{"formula": "dissociative electron capture by AlCl yielding Al⁻ + Cl in the gas phase", "xc": "ωB97M-V//ωB97X-D3(BJ)", "remark": "not checked against measurements", "thermochemical threshold energy at 0 K [eV]": 4.98}
{"formula": "amorphous Al₂O₃ with 7.2×10¹⁴ OH/cm²", "case": "reaction [C4H10O3P]* + Mo(CO)6 → [C4H10O3P]Mo(CO)5* + CO at a full inhibitor layer of butylphosphonic acid (bound by BuPO3H2 + OH* → PC4H10O3* + H2O; 5.4 per nm²), 1.11 nm² cell", "xc": "rev-vdW-DF2//r2SCAN+rVV10", "remark": "not checked against measurements; one patch of a glass that a learned potential made; the reference layer relaxed to a lower form; the slab has a lower form", "reaction energy (from the separated reactants to the separated products) [eV]": 1.58}
{"formula": "Al3Sc", "sg": "Pm-3m", "case": "C migration by the interstitial mechanism", "xc": "PBEsol on rescaled r2SCAN geometries", "remark": "not checked against measurements", "migration barrier for diffusion in three dimensions (without zero-point energy) [eV]": 1.90, "migration barrier for diffusion in three dimensions (with zero-point energy from r2SCAN) [eV]": 1.87}
{"formula": "gaseous Pt(CO)2", "case": "name: dicarbonylplatinum", "xc": "PBE0-D3(BJ)//ωB97X-D3(BJ)", "adiabatic ionization energy [eV]": 9.01}
{"formula": "Pd_4/TiN(111)-Ti (clean surface, Ti-terminated)", "case": "unreacted with the surface", "xc": "r2SCAN+rVV10", "remark": "this method missed its lab check; a larger cell may hold a lower, longer shape; the program warned about an electronic state; the slab's magnetism may be an artefact", "energy of the heaped or upright form less the flat-lying form [eV]": 2.47}
{"formula": "amorphous SiO₂ with 4.1×10¹⁴ OH/cm²", "case": "reaction O-H* + Ru(cymene)(chd) → O-Ru(chd)(cymene·H)* (Ru(cymene)(chd) = (1,3-cyclohexadiene)(p-cymene)ruthenium) at a full inhibitor layer of acetic acid (bound by AcOH + OH* → C2H3O2* + H2O; 3.4 per nm²), 1.45 nm² cell", "xc": "HSE06-D3(BJ)//r2SCAN+rVV10", "remark": "not checked against measurements; an unconfirmed saddle; one patch of a glass that a learned potential made; the slab has a lower form", "transition-state energy (relative to the separated reactants) [eV]": 2.32, "activation barrier (from the adsorbed state) [eV]": 3.24, "shift of the transition-state energy by the inhibitor (inhibited less uninhibited surface, each at its best site) [eV]": 1.96}
{"formula": "gaseous VO2F⁺", "case": "doublet, cation of: fluorodioxovanadium", "xc": "ωB97X-D3(BJ)", "harmonic wavenumber (mode 1 of 6 in ascending order) [cm-1]": 193, "harmonic wavenumber (mode 2 of 6 in ascending order) [cm-1]": 255, "harmonic wavenumber (mode 3 of 6 in ascending order) [cm-1]": 278, "harmonic wavenumber (mode 4 of 6 in ascending order) [cm-1]": 639, "harmonic wavenumber (mode 5 of 6 in ascending order) [cm-1]": 861, "harmonic wavenumber (mode 6 of 6 in ascending order) [cm-1]": 1090}
{"formula": "gas-phase dissociative electron attachment e⁻ + CuH(acac) → Cu(acac)⁻ + H", "case": "acac: acetylacetonato", "xc": "PBE0-D3(BJ)//ωB97X-D3(BJ)", "remark": "not checked against measurements; the double hybrid and the other functionals disagree", "thermochemical threshold energy at 0 K [eV]": 1.53}
{"formula": "crystalline SnF₄", "sg": "I4/mmm", "case": "etch reaction SnF4(s) + NH3(g) → SnF4(NH3)(g)", "xc": "rev-vdW-DF2//r2SCAN+rVV10", "remark": "only r2SCAN+rVV10 has a lab check's verdict", "overall reaction energy per atom removed [eV]": 0.26}
{"formula": "monoclinic ZrO2", "sg": "P21/c", "case": "interstitial H next to interstitial H, charge -1, spin 1/2, about C1 symmetry, nucleus: Zr with 7 O at 2.11 to 2.29 Å and 1 H at 2.40 Å, with the most spin", "xc": "HSE06", "remark": "hardly checked against measurements for such a metal; this charge is never the stable one; the orbital term is left out, and may be large; the isotropic part lacks core polarization", "axial ⁹¹Zr hyperfine coupling b (A∥ = a + 2b) [MHz]": -10.7}
{"formula": "trigonal Ni₂Al₃", "sg": "P3̄m1", "case": "Ni randomly substituted for Al, 3.0 per 100 lattice sites, or 5% of the Al sites", "xc": "r2SCAN on PBEsol geometries", "density of states at the Fermi level [states/(eV atom)]": 0.33}
{"formula": "clean W(110) surface", "case": "surface W atom (bonded to H and 10 W, and to Si of the adsorbate; level with the adsorbate-free surface's top heavy atom) beside reacted SiHMe3 (split into C3H9Si (on W) and H (on W)), coverage 0.88 per nm²", "xc": "r2SCAN+rVV10", "remark": "other products may be lower", "bond length W-H [Å]": 1.91, "shortest bond length W-W [Å]": 2.70, "longest bond length W-W [Å]": 3.17, "bond length W-Si (to the adsorbate) [Å]": 2.62}
{"formula": "initial complex of Ta(CH₃)₃Cl₂ with Si₂H₆ on the gas-phase ligand-exchange pathway to TaH(CH₃)₂Cl₂ + CH₃SiH₂SiH₃", "case": "singlet", "xc": "ωB97X-D3(BJ)", "Ta-C distance (bond that the reaction breaks) [Å]": 2.14, "Ta-C Mayer bond order (bond that the reaction breaks)": 1.10, "Si-H distance (bond that the reaction breaks) [Å]": 1.49, "Si-H Mayer bond order (bond that the reaction breaks)": 0.91, "Ta-H distance (bond that the reaction forms) [Å]": 3.16, "Ta-H Mayer bond order (bond that the reaction forms)": 0.04}
{"formula": "180° domain wall on the (112̄0) plane in wurtzite Al₀.₉₁₇Ga₀.₀₈₃N", "case": "the armchair inversion boundary, one random arrangement of 240 sites", "xc": "r2SCAN+rVV10", "lattice constant a (of a single domain) [Å]": 3.109, "lattice constant c (of a single domain) [Å]": 4.993}
{"formula": "stack of α-In2Se3-type In2S3 (fourfold side up), α-In2Se3-type In2S3 (fourfold side down) and α-In2Se3-type In2S3 (fourfold side down) (bottom to top) in AcBbA BaAcB AbBcA stacking", "case": "sites lettered from the bottom, anions in capitals", "xc": "LDA", "remark": "not checked against measurements; rough, as the gap is nearly or fully closed", "electrostatic potential step (vacuum above minus below) [mV]": -1101.9, "out-of-plane 2D polarization (positive upward) [pC/m]": -9.756}
{"formula": "an isolated pair of neutral Ti and Au atoms", "case": "lowest electronic state found, classical scattering by the repulsive part of the potential, by centre-of-mass energy", "xc": "scalar-relativistic r2SCAN", "remark": "not checked against measurements", "momentum-transfer cross section (at 100 eV) [Å²]": 4.33, "momentum-transfer cross section (at 300 eV) [Å²]": 2.77, "momentum-transfer cross section (at 1000 eV) [Å²]": 1.57, "momentum-transfer cross section (at 3000 eV) [Å²]": 0.843}